Formula, Symmetry, Case, Functional, Remark, Result
isolated neutral Fe–Ni atom pair, -, "state: lowest found, energy reference: free atoms", scalar-relativistic r2SCAN, not checked against measurements, E_int at R = 1.2 Å 22.73 eV; E_int at R = 1.3 Å 12.88 eV; E_int at R = 1.4 Å 6.773 eV; E_int at R = 1.5 Å 2.997 eV; E_int at R = 1.6 Å 0.693 eV; E_int at R = 1.8 Å -1.425 eV
"gas-phase electron–SnCl(NH2)2 collision process yielding the Sn(NH2)2⁺ fragment ion, a neutral Cl atom and 2 free electrons", -, -, CCSD(T)//ωB97X-D3(BJ), not checked against measurements, thermodynamic energy threshold E_thr at 0 K 10.53 eV
amorphous GaZnO_x (Ga/Zn = 1/2), -, "Zn atom (neighbours O at 1.92, 1.94, 1.97 and 2.17 Å; nearest metal Ga at 2.91 Å; 2.41 Å from the defect) at interstitial H (charge +1; as a hydroxyl; nearest metals Zn at 2.3 Å, Zn at 2.4 Å, Ga at 2.5 Å, Zn at 2.5 Å and Zn at 2.6 Å)", LAK on r2SCAN geometries, such values missed their lab check; a learned potential made the glass, electric quadrupole interaction constant C_Q(⁶⁷Zn) 23.1 MHz; asymmetry parameter of the nuclear quadrupole interaction 0.32
amorphous InGaZnO4 of low density (5.53 g/cm³), -, "O atom (of a hydroxyl; neighbours Ga at 1.88 Å (which has 4 O), Zn at 2.09 Å (4 O), Zn at 2.12 Å (5 O); H at 0.976 Å; 0.98 Å from the defect) at interstitial H (charge +1; as a hydroxyl; nearest metals Ga at 2.3 Å, Zn at 2.6 Å, Zn at 2.7 Å, Ga at 2.9 Å and In at 3.1 Å)", LAK ΔSCF on r2SCAN geometries, "a learned potential made the glass; without the cell's charged background, about 0.2 eV higher per unit of positive charge", core-electron binding energy shift ΔCEBE of O 1s from the O mean in the defect-free film 2.68 eV
gaseous TiCl2(NH3), -, name: amminedichlorotitanium, r2SCAN-D4//ωB97X-D3(BJ), not checked against measurements, IP_vert 7.01 eV; adiabatic ionization energy (AIE) 6.65 eV; EA_vert 0.39 eV
protolytic cleavage of a ligand from AlF3 by (CH3)2NNH2 yielding Al(CH3N(CH3)NH)F2 and HF in the gas phase, -, -, collision-limit rate theory on ωB97M-V//ωB97X-D3(BJ), "this method missed its lab check on rates; no saddle was found, and the real rate may be far lower; the pair may be trapped as a complex", log₁₀ of the upper-bound fraction of reactive collisions at 100 °C (infinite-pressure limit) -8.5; log₁₀ of the upper-bound fraction of reactive collisions at 200 °C (infinite-pressure limit) -6.9; log₁₀ of the upper-bound fraction of reactive collisions at 300 °C (infinite-pressure limit) -5.8; log₁₀ of the upper-bound fraction of reactive collisions at 400 °C (infinite-pressure limit) -5.0
non-crystalline In–Ga–Zn oxide with [In]:[Ga]:[Zn] = 3:1:2, -, "Zn atom (neighbours O at 1.92, 1.97, 2.00 and 2.05 Å; H at 1.73 Å; nearest metal In at 2.93 Å; 1.73 Å from the defect) at interstitial H (charge 0; as H on metal; nearest metals Zn at 1.7 Å, In at 1.9 Å, In at 2.8 Å, Zn at 2.9 Å and Zn at 3.0 Å)", LAK on r2SCAN geometries, a learned potential made the glass; the structure isn't a minimum in HSE06; this form is never the stable one in HSE06, local s spin magnetization inside the PAW sphere -0.012 electrons; on-site p spin magnetisation within the PAW radius -0.010 electrons; atomic d spin population ρ_d within the PAW radius 0.092 electrons
a shorted capacitor of tetragonal (P4mm) BaTiO3 (001) between TiC(001) electrodes, -, "16 cation planes thick, ending in TiO2 below and BaO above, rock-salt TiC strained to fit the film, abrupt single-domain model, polarized toward the top interface, planes counted from the interface that the polarization points away from", r2SCAN+rVV10, not checked against measurements; the electrode is strained by up to 8.2%, out-of-plane polar shift between the cation and anion sublattices at cation layer 13 0.12 Å; out-of-plane polar shift between the cation and anion sublattices at cation layer 14 0.10 Å; out-of-plane polar shift between the cation and anion sublattices at cation layer 15 0.12 Å; out-of-plane polar shift between the cation and anion sublattices at cation layer 16 0.10 Å
single Pt atom on unsupported 1H-phase MoS2 monolayer with one Mo atom removed, -, at the saddle point for penetration through the sheet, r2SCAN+rVV10, -, atom-to-midplane distance of the sheet 0.52 Å; atoms-in-molecules (AIM) charge on Pt 0.19 e; Hirshfeld magnetic moment of Pt 0.00 Bohr magnetons; total spin moment M_tot 0 Bohr magnetons; d_min(Pt–S) 2.27 Å; energy cost of deforming the sheet 0.22 eV
diamond cubic Si, Fd-3m, "In on Si's site next to In on Si's site, charge -1, spin 1/2, about D3d symmetry, nucleus: Si with 4 Si at 2.34 to 2.36 Å, 5.83 Å from the atom with the most spin, mean of 6 alike", DD-PBE0 on HSE06 geometries, -, spin density integrated over the atom's Voronoi cell 0.015 electrons
cation-codoped polar orthorhombic Hf0.5Zr0.5O2 containing Sc (3.12% of cation sites) and P (3.12% of cation sites), -, "zero pressure, one Hf15Zr15ScPO64 SQS", DFT-PBEsol, not checked against measurements, mean electronic dielectric constant 5.24
a Si dangling bond (backed by three Si) near the interface of Al2O3 on Si(001), -, "0.5 Å into the Si from interface 2, the lower (001) face of Si against Al2O3, total charge 0, reaction: Si• + H2 → Si-H + H", DFT-HSE06, "one path at one site in one model; the released atom ends up bonded, not free; this method missed its lab check", forward reaction barrier 1.02 eV; activation energy of the reverse reaction 1.00 eV; reaction energy 0.01 eV
Cu2O, Pn-3m, K on Cu's site, DD-RSH-CAM, -, "minimum K–O interatomic distance in charge state 0 2.37 Å; Δr(K) from the lattice site, q = 0 0.06 Å"
TiSi2, #63, interstitial H (H_i) diffusion, RPBE on rescaled r2SCAN geometries, not checked against measurements, activation energy for migration in the (010) plane neglecting zero-point energy 0.26 eV; diffusion barrier in the (010) plane with r2SCAN zero-point correction 0.20 eV
breithauptite (NiSb), -, r2SCAN-relaxed structure, PBEsol + Boltzmann transport with a constant mean free path, the same calculation in r2SCAN missed its lab check; the mean Hall coefficient's sign depends on the scattering that is assumed, "ordinary R_H at 295 K (H ∥ a, low-field limit, negative if electron-like) 0.483 ×10⁻¹⁰ m³/C; ordinary weak-field Hall coefficient at 295 K with the field along the c axis (negative for electron-like carriers) -1.05 ×10⁻¹⁰ m³/C; direction-averaged initial slope dρ_H/dB of the ordinary Hall resistivity at 295 K (negative if electron-like) -0.027 ×10⁻¹⁰ m³/C"
Al on Ti's site in a stack of amorphous HfO2 between Ti3AlC(001) electrodes, -, "in the electrode's outer plane at interface 1, at a site bonded to 4 Al + 1 C + 1 O, 7.2×10¹³ per cm²", DFT-HSE06, one site in one model; run without spin; only its sign was checked against measurements, change in the barrier to electrons at the gate electrode (positive when the effective work function goes up) -0.02 eV